We ran r²SCAN on ScPt6Zn [P4/mmm] and found that its bulk modulus is 227 GPa.
When NiCr2TiO6 [R3] is calculated with r2SCAN+U, the volume is 9.9 Å³ per atom.
We ran r2SCAN+rVV10 on Ba2ScZrS6 [P21/c] and found that its quadrupole coupling size (Sc) is 0.442 MHz, its highest NQR line (Sc) is 0.091 MHz, its field gradient Vzz (Zr) is -0.23 ×10²¹ V/m², its field gradient's asymmetry (Zr) is 0.29, its quadrupole coupling size (Zr) is 0.985 MHz and its highest NQR line (Zr) is 0.291 MHz.
When LaMgIn2 [P4/mmm] is calculated with r²SCAN, the quadrupole coupling size (Mg) is 2.58 MHz, the highest NQR line (Mg) is 0.774 MHz, the field gradient Vzz (In) is 12.1 ×10²¹ V/m², the field gradient's asymmetry (In) is 0.81, the quadrupole coupling size (In) is 227 MHz and the highest NQR line (In) is 35.7 MHz.
We ran r2SCAN+rVV10 on Y3BiSb2 [Immm] (remark: metallic, and in good metals electrons carry most of the heat) and found that its bulk over shear modulus is 1.61, its longitudinal sound speed is 4.20 km/s, its transverse sound speed is 2.45 km/s, its mean sound speed is 2.71 km/s, its Debye temperature is 260 K and its minimum lattice thermal conductivity is 0.52 W/(m K).
We ran r2SCAN+rVV10 on Ba3Al2Bi4 [C2/c] and found that its electrons per atom (filled shells, Ba 5p) is 6.0, its band centre from the valence band top (filled shells, Ba 5p) is -14.06 eV, its electrons per atom (filled shells, Al 3p) is 2.0, its electrons per atom (filled shells, Bi 6s) is 1.7, its band centre from the valence band top (filled shells, Bi 6s) is -10.62 eV and its electrons per atom (filled shells, Bi 6p) is 4.2.
We ran r2SCAN+rVV10 on C12H8CoN2O6 [C2/c] and found that its energy of formation is -0.32 eV per atom.
When SnBiP [C2/m] is calculated with r2SCAN+rVV10, the states at the Fermi level is 0.41 per eV per atom.
When gamma-InSe is calculated with r2SCAN+rVV10, the electrons per atom (filled shells, In 5s) is 1.1, the band centre from the valence band top (filled shells, In 5s) is -5.68 eV, the electrons per atom (filled shells, In 5p) is 1.7, the electrons per atom (filled shells, Se 4p) is 4.5 and the band centre from the valence band top (filled shells, Se 4p) is -2.85 eV.
When Rb2BeBr4 [P21/m] is calculated with r2SCAN+SOC, the valence spin splitting is 0.00 meV, the valence spin splitting coefficient α is 0.00 eV Å, the conduction spin splitting is 0.00 meV and the conduction spin splitting coefficient α is 0.00 eV Å.
We ran r²SCAN on BaCdB2O5 [C2] and found that its mean electron mass is 0.56 electron masses.
When Ba3Ga2Al4 [C2/m] is calculated with r²SCAN, the plasma frequency is 2.71 eV, the rms Fermi velocity is 3.96 ×10⁵ m/s, the resistivity times mean free path is 30.1 ×10⁻¹⁶ Ω m², the lowest plasma frequency is 1.87 eV, the highest plasma frequency is 3.45 eV and the resistivity times mean free path along best axis is 19.2 ×10⁻¹⁶ Ω m².
We ran r2SCAN+U on K2CoP4O12 [Cc] and found that its elastic constant (C44) is 24.2 GPa, its elastic constant (C55) is 26.3 GPa, its elastic constant (C66) is 25.8 GPa, its elastic constant (C15) is -3.6 GPa, its elastic constant (C25) is 5.8 GPa and its elastic constant (C35) is -3.3 GPa.
We ran r2SCAN+rVV10 on NbNiSe5 [Cmcm] and found that its reflectance (450 nm) is 36 %, its reflectance (550 nm) is 47 %, its reflectance (633 nm) is 49 % and its reflectance (650 nm) is 49 %.
When SrPt3Rh4O12 [Im-3] is calculated with r²SCAN, the states at Fermi level with spin-orbit coupling is 0.30 per eV per atom.
We ran r²SCAN on Y6FeSn2 [P-62m] and found that its energy of formation is -0.47 eV per atom.